| crystal | system | functional | remark | result |
|---|---|---|---|---|
| In-Zn-O in the amorphous phase (In:Zn at. ratio 2:1) | O atom (bonded to 2 In and 2 Zn; to 2 In and 1 Zn without the defect; 3.48 Å from the defect) at interstitial H (charge -1; as a hydroxyl; nearest metals Zn at 2.5 Å, In at 2.5 Å, Zn at 2.5 Å, In at 2.9 Å and Zn at 3.1 Å) | r2SCAN | such values missed their lab check; a learned potential made the glass; it may ionize in a larger cell; metals trap two of the electrons, and in HSE06 such forms are almost never as stable as charge +1 | ¹⁷O quadrupole coupling constant (C_Q) -4.25 MHz; quadrupolar asymmetry parameter η$_{Q}$ 0.67 |
| Ga-Zn-O in the amorphous phase (Ga:Zn at. ratio 1:2) | O atom (bonded to 4 Zn; 3.88 Å from the defect) at interstitial H (charge +1; as a hydroxyl; nearest metals Zn at 2.3 Å, Zn at 2.4 Å, Ga at 2.6 Å, Zn at 2.7 Å and Zn at 3.1 Å) | HSE06 on r2SCAN geometries | such values missed their lab check; a learned potential made the glass; includes a lasting rearrangement of the glass | ¹⁷O quadrupole coupling constant (C_Q) -2.75 MHz |
| amorphous In-Ga-Zn oxide (In:Ga:Zn = 5:1:6) | O atom (bonded to 1 Ga and 2 Zn; 3.33 Å from the defect) at interstitial H (charge +1; as a hydroxyl; nearest metals In at 2.5 Å, In at 2.6 Å, In at 2.7 Å, Ga at 2.7 Å and Zn at 3.0 Å) | LAK on r2SCAN geometries | such values missed their lab check; a learned potential made the glass | ¹⁷O quadrupole coupling constant (C_Q) 4.91 MHz |
| In-Ga-Zn oxide (amorphous, 5:1:3 metal atomic ratio) | O atom (bonded to 1 In, 1 Ga and 2 Zn; 3.64 Å from the defect) at an O vacancy holding one H (charge +1; as H on metal; the missing O was bonded to 3 In and 1 Zn; nearest metals Zn at 1.9 Å, In at 2.1 Å, In at 2.2 Å, In at 2.8 Å and Zn at 3.0 Å) | HSE06 on r2SCAN geometries | such values missed their lab check; a learned potential made the glass | ¹⁷O quadrupole coupling constant (C_Q) 2.33 MHz |
| amorphous In-Ga-Zn oxide (In:Ga:Zn = 1:4:1) | O atom (bonded to 2 Ga and 1 Zn; 3.99 Å from the defect) at interstitial H (charge -1; as a hydroxyl; nearest metals Ga at 2.3 Å, Ga at 2.5 Å, Ga at 2.5 Å, Ga at 2.6 Å and Ga at 2.7 Å) | HSE06 on r2SCAN geometries | such values missed their lab check; a learned potential made the glass; it may ionize in a larger cell; metals trap two of the electrons, and in HSE06 such forms are almost never as stable as charge +1 | ¹⁷O quadrupole coupling constant (C_Q) 4.88 MHz |
| amorphous In-Ga-Zn oxide (In:Ga:Zn = 1:2:1) | O atom (bonded to 3 In and 1 Ga; 3.75 Å from the defect) at an O vacancy (charge +2; the missing O was bonded to 1 In, 2 Ga and 1 Zn; nearest metals In at 2.2 Å, Ga at 2.3 Å, Ga at 2.3 Å, Zn at 2.4 Å and Ga at 3.2 Å) | HSE06 on r2SCAN geometries | such values missed their lab check; a learned potential made the glass; includes a lasting rearrangement of the glass; the sign means little, as η is near 1 | ¹⁷O quadrupole coupling constant (C_Q) 3.01 MHz |
| amorphous Ga2O3 | O atom (bonded to 3 Ga; 2.78 Å from the defect) at interstitial H (charge -1; as H on metal; nearest metals Ga at 1.6 Å, Ga at 1.8 Å, Ga at 2.8 Å, Ga at 2.9 Å and Ga at 3.0 Å) | r2SCAN | such values missed their lab check; a learned potential made the glass; usually not the lowest form at this charge | ¹⁷O quadrupole coupling constant (C_Q) 5.71 MHz; quadrupolar asymmetry parameter η$_{Q}$ 0.23 |
| In-Ga-Zn oxide (amorphous, 2:1:2 metal atomic ratio) | O atom (bonded to 2 In and 2 Ga; 2.84 Å from the defect) at an O vacancy holding two H (charge 0; as two H on metals; the missing O was bonded to 2 In and 1 Zn; nearest metals Zn at 2.0 Å, In at 2.1 Å, Zn at 2.9 Å, In at 3.1 Å and Zn at 3.4 Å) | LAK on r2SCAN geometries | such values missed their lab check; a learned potential made the glass; includes a lasting rearrangement of the glass | ¹⁷O quadrupole coupling constant (C_Q) 2.04 MHz |
| amorphous InGaZnO$_{4}$ | O atom (bonded to 2 In and 2 Ga; to 1 In and 2 Ga without the defect; 3.31 Å from the defect) at interstitial H (charge +1; as a hydroxyl; nearest metals Ga at 2.6 Å, In at 2.7 Å, In at 2.7 Å, Ga at 3.0 Å and Zn at 3.4 Å) | HSE06 on r2SCAN geometries | such values missed their lab check; a learned potential made the glass; includes a lasting rearrangement of the glass | ¹⁷O quadrupole coupling constant (C_Q) -2.64 MHz |
| In-Ga-Zn oxide (amorphous, 1:1:2 metal atomic ratio) | O atom (bonded to 2 In and 1 Ga; 3.96 Å from the defect) at interstitial H (charge -1; as a hydroxyl; nearest metals Ga at 2.3 Å, Zn at 2.5 Å, Ga at 2.5 Å, Ga at 2.8 Å and Zn at 3.0 Å) | HSE06 on r2SCAN geometries | such values missed their lab check; a learned potential made the glass; metals trap two of the electrons, and in HSE06 such forms are almost never as stable as charge +1; includes a lasting rearrangement of the glass | ¹⁷O quadrupole coupling constant (C_Q) 4.42 MHz |
| In-Ga-Zn oxide (amorphous, 2:3:1 metal atomic ratio) | O atom (bonded to 1 In, 1 Ga and 1 Zn; 1.94 Å from the defect) at interstitial H (charge +1; as a hydroxyl; nearest metals Ga at 2.5 Å, In at 2.6 Å, In at 2.6 Å, In at 2.8 Å and Zn at 3.2 Å) | LAK on r2SCAN geometries | such values missed their lab check; a learned potential made the glass; includes a lasting rearrangement of the glass | ¹⁷O quadrupole coupling constant (C_Q) -4.86 MHz |
| amorphous In-Ga-Zn oxide (In:Ga:Zn = 1:1:4) | O atom (of a hydroxyl; neighbours Zn at 2.01 Å (which has 4 O), Zn at 2.06 Å (3 O), Zn at 2.08 Å (5 O); H at 1.025 Å; 1.03 Å from the defect) at interstitial H (charge -1; as a hydroxyl; nearest metals Zn at 2.3 Å, Zn at 2.5 Å, Zn at 2.5 Å, Zn at 2.6 Å and Zn at 2.9 Å) | LAK on r2SCAN geometries | such values missed their lab check; a learned potential made the glass; metals trap two of the electrons, and in HSE06 such forms are almost never as stable as charge +1; includes a lasting rearrangement of the glass | ¹⁷O quadrupole coupling constant (C_Q) -2.90 MHz; quadrupolar asymmetry parameter η$_{Q}$ 0.39 |
| In-Ga-Zn oxide (amorphous, 3:2:1 metal atomic ratio) | O atom (bonded to 1 In and 2 Ga at 1.87 to 2.10 Å), quenched structure 8, no defects | r2SCAN | such values missed their lab check; a learned potential made the glass | ¹⁷O quadrupole coupling constant (C_Q) 6.14 MHz; quadrupolar asymmetry parameter η$_{Q}$ 0.12 |
| In-Ga-O in the amorphous phase (In:Ga at. ratio 2:1) | O atom (bonded to 3 In and 1 Ga; 2.42 Å from the defect) at interstitial H (charge +1; as a hydroxyl; nearest metals In at 2.6 Å, Ga at 2.6 Å, In at 2.7 Å, In at 2.8 Å and In at 3.5 Å) | LAK on r2SCAN geometries | such values missed their lab check; a learned potential made the glass | ¹⁷O quadrupole coupling constant (C_Q) 1.85 MHz |
| Ga-Zn-O in the amorphous phase (Ga:Zn at. ratio 5:1) | O atom (bonded to 2 Ga and 1 Zn; 3.60 Å from the defect) at interstitial H (charge +1; as a hydroxyl; nearest metals Ga at 2.4 Å, Ga at 2.4 Å, Ga at 2.8 Å, Ga at 3.0 Å and Ga at 3.1 Å) | HSE06 on r2SCAN geometries | such values missed their lab check; a learned potential made the glass | ¹⁷O quadrupole coupling constant (C_Q) 5.97 MHz |
| In-Ga-O in the amorphous phase (In:Ga at. ratio 1:2) | O atom (bonded to 3 Ga; 2.09 Å from the defect) at interstitial H (charge -1; as a hydroxyl; nearest metals Ga at 2.4 Å, In at 2.8 Å, Ga at 2.9 Å, Ga at 3.1 Å and Ga at 3.4 Å) | r2SCAN | such values missed their lab check; a learned potential made the glass; metals trap two of the electrons, and in HSE06 such forms are almost never as stable as charge +1 | ¹⁷O quadrupole coupling constant (C_Q) 4.29 MHz; quadrupolar asymmetry parameter η$_{Q}$ 0.28 |
| amorphous In-Ga oxide (In:Ga = 1:5) | O atom (bonded to 3 Ga; 2.76 Å from the defect) at an O vacancy holding one H (charge +1; as H on metal; the missing O was bonded to 3 Ga; nearest metals Ga at 2.0 Å, Ga at 2.1 Å, Ga at 2.2 Å, In at 3.5 Å and In at 3.7 Å) | HSE06 on r2SCAN geometries | such values missed their lab check; a learned potential made the glass | ¹⁷O quadrupole coupling constant (C_Q) 4.84 MHz |
| amorphous In-Ga oxide (In:Ga = 3:1) | O atom (bonded to 4 In; 3.11 Å from the defect) at interstitial H (charge -1; as H on metal; nearest metals In at 1.8 Å, In at 2.1 Å, In at 2.3 Å, In at 2.8 Å and In at 3.5 Å) | LAK on r2SCAN geometries | such values missed their lab check; a learned potential made the glass; usually not the lowest form at this charge | ¹⁷O quadrupole coupling constant (C_Q) 2.37 MHz |
| Ga-Zn-O in the amorphous phase (Ga:Zn at. ratio 1:5) | O atom (bonded to 2 Ga and 1 Zn; 3.37 Å from the defect) at interstitial H (charge +1; as a hydroxyl; nearest metals Zn at 2.4 Å, Zn at 2.6 Å, Zn at 3.1 Å, Ga at 3.1 Å and Zn at 3.1 Å) | r2SCAN | such values missed their lab check; a learned potential made the glass | ¹⁷O quadrupole coupling constant (C_Q) 5.34 MHz; quadrupolar asymmetry parameter η$_{Q}$ 0.27 |
| In-Zn-O in the amorphous phase (In:Zn at. ratio 1:1) | O atom (bonded to 4 In; to 3 In without the defect; 2.56 Å from the defect) at an O vacancy with one H 3.4 Å away (charge -1; as H on metal; the missing O was bonded to 3 In and 1 Zn; the metals nearest to the vacant site are Zn at 1.6 Å, In at 1.9 Å, In at 1.9 Å, In at 2.8 Å and In at 3.4 Å) | r2SCAN | such values missed their lab check; a learned potential made the glass; it may ionize in a larger cell; metals trap two of the electrons, and in HSE06 such forms are almost never as stable as charge +1 | ¹⁷O quadrupole coupling constant (C_Q) 2.30 MHz; quadrupolar asymmetry parameter η$_{Q}$ 0.37 |
| amorphous In-Zn oxide (In:Zn = 1:2) | O atom (bonded to 2 In and 3 Zn; 2.90 Å from the defect) at an O vacancy (charge 0; the missing O was bonded to 1 In and 3 Zn; nearest metals Zn at 1.5 Å, Zn at 1.7 Å, Zn at 1.8 Å, In at 2.8 Å and In at 2.9 Å) | LAK on r2SCAN geometries | such values missed their lab check; a learned potential made the glass | ¹⁷O quadrupole coupling constant (C_Q) 1.68 MHz |
| Ga-Zn-O in the amorphous phase (Ga:Zn at. ratio 1:1) | O atom (bonded to 1 Ga and 3 Zn; to 1 Ga and 2 Zn without the defect; 2.84 Å from the defect) at interstitial H (charge -1; as H on metal; nearest metals Zn at 1.6 Å, Ga at 2.1 Å, Ga at 2.4 Å, Zn at 3.0 Å and Zn at 3.1 Å) | r2SCAN | such values missed their lab check; a learned potential made the glass; usually not the lowest form at this charge | ¹⁷O quadrupole coupling constant (C_Q) -2.67 MHz; quadrupolar asymmetry parameter η$_{Q}$ 0.77 |
| Ga-Zn-O in the amorphous phase (Ga:Zn at. ratio 2:1) | O atom (bonded to 3 Ga; 2.82 Å from the defect) at an O vacancy with one H 3.6 Å away (charge -1; as H on metal; the missing O was bonded to 2 Ga and 1 Zn; the metals nearest to the vacant site are Ga at 1.5 Å, Ga at 1.6 Å, Zn at 2.1 Å, Ga at 3.2 Å and Ga at 3.2 Å) | r2SCAN | such values missed their lab check; a learned potential made the glass; metals trap two of the electrons; includes a lasting rearrangement of the glass | ¹⁷O quadrupole coupling constant (C_Q) 6.26 MHz; quadrupolar asymmetry parameter η$_{Q}$ 0.10 |
| In-Ga-Zn oxide (amorphous, 2:1:3 metal atomic ratio) | O atom (bonded to 2 In and 2 Zn; 3.04 Å from the defect) at an O vacancy (charge +2; the missing O was bonded to 2 In and 1 Zn; nearest metals In at 2.3 Å, In at 2.5 Å, Zn at 2.8 Å, Ga at 2.9 Å and Ga at 3.0 Å) | r2SCAN | such values missed their lab check; a learned potential made the glass | ¹⁷O quadrupole coupling constant (C_Q) 3.86 MHz; quadrupolar asymmetry parameter η$_{Q}$ 0.49 |
| In-Zn-O in the amorphous phase (In:Zn at. ratio 1:3) | O atom (bonded to 2 In and 2 Zn at 1.92 to 2.23 Å), quenched structure 7, no defects | r2SCAN | such values missed their lab check; a learned potential made the glass | ¹⁷O quadrupole coupling constant (C_Q) -1.70 MHz; quadrupolar asymmetry parameter η$_{Q}$ 0.84 |
| In-Ga-Zn oxide (amorphous, 1:3:6 metal atomic ratio) | O atom (bonded to 1 In, 1 Ga and 2 Zn; 3.57 Å from the defect) at an O vacancy (charge 0; the missing O was bonded to 4 Zn; nearest metals Zn at 1.6 Å, Zn at 1.8 Å, Zn at 1.9 Å, Zn at 2.6 Å and Ga at 3.5 Å) | r2SCAN | such values missed their lab check; a learned potential made the glass | ¹⁷O quadrupole coupling constant (C_Q) -3.62 MHz; quadrupolar asymmetry parameter η$_{Q}$ 0.65 |
| In-Zn-O in the amorphous phase (In:Zn at. ratio 5:1) | O atom (bonded to 4 In at 2.19 to 2.25 Å), quenched structure 7, no defects | r2SCAN | such values missed their lab check; a learned potential made the glass | ¹⁷O quadrupole coupling constant (C_Q) 1.80 MHz; quadrupolar asymmetry parameter η$_{Q}$ 0.77 |
| In-Zn-O in the amorphous phase (In:Zn at. ratio 1:5) | O atom (bonded to 1 In and 3 Zn; 3.56 Å from the defect) at an O vacancy holding one H (charge +1; as H on metal; the missing O was bonded to 2 In and 2 Zn; nearest metals Zn at 2.0 Å, Zn at 2.0 Å, In at 2.2 Å, In at 2.9 Å and Zn at 3.2 Å) | r2SCAN | such values missed their lab check; a learned potential made the glass | ¹⁷O quadrupole coupling constant (C_Q) 1.54 MHz; quadrupolar asymmetry parameter η$_{Q}$ 0.47 |
| In-Ga-Zn oxide (amorphous, 3:1:1 metal atomic ratio) | O atom (bonded to 3 In at 2.07 to 2.10 Å), quenched structure 5, no defects | r2SCAN | such values missed their lab check; a learned potential made the glass | ¹⁷O quadrupole coupling constant (C_Q) 3.91 MHz; quadrupolar asymmetry parameter η$_{Q}$ 0.50 |
| In-Ga-Zn oxide (amorphous, 2:1:1 metal atomic ratio) | O atom (bonded to 2 In, 1 Ga and 1 Zn; 2.60 Å from the defect) at an O vacancy holding one H (charge +1; as H on metal; the missing O was bonded to 1 In and 2 Ga; nearest metals Ga at 1.7 Å, Ga at 2.2 Å, In at 2.3 Å, In at 3.0 Å and Zn at 3.4 Å) | HSE06 on r2SCAN geometries | such values missed their lab check; a learned potential made the glass; the sign means little, as η is near 1 | ¹⁷O quadrupole coupling constant (C_Q) -3.35 MHz |
| amorphous In-Ga-Zn oxide (In:Ga:Zn = 10:1:1) | O atom (bonded to 2 In and 1 Ga; 3.86 Å from the defect) at interstitial H (charge +1; as a hydroxyl; nearest metals In at 2.6 Å, In at 2.6 Å, Zn at 2.7 Å, In at 2.8 Å and In at 3.3 Å) | LAK on r2SCAN geometries | such values missed their lab check; a learned potential made the glass | ¹⁷O quadrupole coupling constant (C_Q) 4.37 MHz |
| In-Ga-O in the amorphous phase (In:Ga at. ratio 1:1) | O atom (bonded to 1 In and 2 Ga; 1.79 Å from the defect) at an O vacancy with one H 2.4 Å away (charge -1; as H on metal; the missing O was bonded to 1 In and 2 Ga; the metals nearest to the vacant site are Ga at 1.3 Å, In at 1.9 Å, Ga at 2.2 Å, Ga at 3.6 Å and In at 3.6 Å) | HSE06 on r2SCAN geometries | such values missed their lab check; a learned potential made the glass; metals trap two of the electrons, and in HSE06 such forms are almost never as stable as charge +1 | ¹⁷O quadrupole coupling constant (C_Q) 5.53 MHz |